First-principles data

Task: estimate the PBEsol result for Fe2CoNi5 in Pmmm (+2.4% uniaxial strain along [001]).
Answer: density of states within about 0.2 eV of the Fermi level 0.684 states/eV per atom, spin polarisation near the Fermi level -55.48 %, largest spin moment on one atom 2.773 μB, energy relative to the unstrained cell 3.249 meV/atom and uniaxial stress, positive in tension 4.173 GPa

Task: estimate the LAK result for orthorhombic Nb<sub>3</sub>B<sub>4</sub> (niobium boride) in No. 71 (+4.5% shear strain between [010] and [100]).
Answer: density of states within about 0.2 eV of the Fermi level 0.274 states/eV per atom

Q: What does PBEsol give for MnCr2GeSe6 in R3?
A: The density of states within about 0.2 eV of the Fermi level is 0.345 states/eV per atom, the spin polarisation near the Fermi level is 50.60 % and the largest spin moment on one atom is 3.349 μB.

Q: What does LAK give for tetragonal YPd<sub>5</sub>Al<sub>2</sub> intermetallic in No. 139 (at 10 GPa)?
A: The density of states within about 0.2 eV of the Fermi level is 0.243 states/eV per atom.

Q: What does r²SCAN+rVV10 give for orthorhombic Ta<sub>4</sub>IrCu<sub>3</sub> intermetallic in No. 47?
A: The density of states within about 0.2 eV of the Fermi level is 0.736 states/eV per atom.

Q: What does SOGGA give for orthorhombic Ni<sub>3</sub>O<sub>2</sub> (nickel oxide) in No. 63?
A: The density of states within about 0.2 eV of the Fermi level is 1.097 states/eV per atom, the spin polarisation near the Fermi level is -52.89 % and the largest spin moment on one atom is 0.859 μB.

Task: estimate the PBEsol result for tetragonal Ru<sub>2</sub>CoPt<sub>4</sub>Cu intermetallic in No. 123 (-0.5% biaxial strain in the (001) plane).
Answer: density of states within about 0.2 eV of the Fermi level 1.156 states/eV per atom, spin polarisation near the Fermi level -6.44 %, largest spin moment on one atom 1.819 μB, magnetocrystalline anisotropy per volume (positive for an easy axis) -2.226 MJ/m³, orbital moment of the most magnetic element 0.040 μB and energy relative to the unstrained cell 0.919 meV/atom

Q: What does LAK give for CoPtGeSi in Pmc21?
A: The density of states within about 0.2 eV of the Fermi level is 0.176 states/eV per atom.

Task: estimate the rev-vdW-DF2 result for monoclinic YIn<sub>4</sub> intermetallic in No. 11.
Answer: density of states within about 0.2 eV of the Fermi level 0.441 states/eV per atom

Task: estimate the PBEsol result for tetragonal Sr<sub>2</sub>Pd<sub>4</sub>ZnGe<sub>3</sub> (strontium palladium zinc germanide) in No. 115 (on the lattice of Sr2Pd4ZnSi3).
Answer: density of states within about 0.2 eV of the Fermi level 0.494 states/eV per atom

Task: estimate the HSE06 result for monoclinic As2 Bi1 La4 Te1 in No. 10.
Answer: density of states within about 0.2 eV of the Fermi level 0.276 states/eV per atom, shear modulus (Hill average) 37.41 GPa, Young's modulus (Hill average) 93.65 GPa, Poisson's ratio (Hill average) 0.252, longitudinal speed of sound in a polycrystal 4.091 km/s and transverse speed of sound in a polycrystal 2.356 km/s

Q: What does HSE06 give for hexagonal Y<sub>3</sub>CoAl<sub>3</sub>Si<sub>2</sub> (yttrium cobalt aluminum silicide) in No. 189 (+1.5% shear strain between [0001] and [1-100])?
A: The density of states within about 0.2 eV of the Fermi level is 0.188 states/eV per atom, the energy relative to the unstrained cell is 1.427 meV/atom and the shear stress is 1.634 GPa.